DFT results

We ran r²SCAN+rVV10 on a single Al adatom on Al(111) with In in a quarter of its top layer (remark: the added element's arrangement is assumed) and found that its shortest adatom–Al bond length at the global-minimum site is 2.71 Å, its adsorption height at the most stable site, measured from the clean surface's topmost atom is 0.86 Å, its Bader charge in the ground-state adsorption site is 0.09 e and its magnitude of the adatom's Hirshfeld magnetic moment (spin only) at the lowest-energy site is 0.00 Bohr magnetons.
When a single Cl adatom on bare α-Al2O3(0001) is calculated with r²SCAN+rVV10 (remark: may depend on the cell and k-mesh), the shortest adatom–Al bond length at the global-minimum site is 2.13 Å, the adsorption height at the most stable site, measured from the clean surface's topmost atom is 2.63 Å, the Bader charge in the ground-state adsorption site is -0.78 e and the magnitude of the adatom's Hirshfeld magnetic moment (spin only) at the lowest-energy site is 0.08 Bohr magnetons.